DFT results

Mo(CH2CHCH2)Cp(CO)2 adsorbed on Mo(111) / detailed balance with unit sticking on rev-vdW-DF2 (remark: this method missed its lab check on binding energies; some starts fell apart, so it may be short-lived) / log10 of the rate constant for desorption in s⁻¹ at 200 °C: -22.4 / log10 of the rate constant for desorption in s⁻¹ at 300 °C: -14.9 / log10 of the rate constant for desorption in s⁻¹ at 400 °C: -9.7
Al(C₂H₅)₂Br on Al/Sc-terminated Al₃Sc(111) / detailed balance with unit sticking on r2SCAN+rVV10//rev-vdW-DF2 (remark: the same calculation in rev-vdW-DF2 missed its lab check on binding energies; some starts fell apart, so it may be short-lived) / log10 of the rate constant for desorption in s⁻¹ at 200 °C: -1.1 / log10 of the rate constant for desorption in s⁻¹ at 300 °C: 2.1 / log10 of the rate constant for desorption in s⁻¹ at 400 °C: 4.3
AlH2Cl adsorbed on Al-terminated RuAl(100) / detailed balance with unit sticking on rev-vdW-DF2 (remark: this method missed its lab check on binding energies) / log10 of the rate constant for desorption in s⁻¹ at 200 °C: -7.6 / log10 of the rate constant for desorption in s⁻¹ at 300 °C: -3.3 / log10 of the rate constant for desorption in s⁻¹ at 400 °C: -0.3
CO on Al/Ni-terminated NiAl(110) / detailed balance with unit sticking on RPBE//rev-vdW-DF2 (remark: the same calculation in rev-vdW-DF2 missed its lab check on binding energies) / log10 of the rate constant for desorption in s⁻¹ at 200 °C: 6.5 / log10 of the rate constant for desorption in s⁻¹ at 300 °C: 8.0 / log10 of the rate constant for desorption in s⁻¹ at 400 °C: 9.1